Calculated properties

BiSbS$_{2}$F$_{2}$ (Pmn2$_{1}$) / r²SCAN+rVV10 / volume per atom: 19 Å³/atom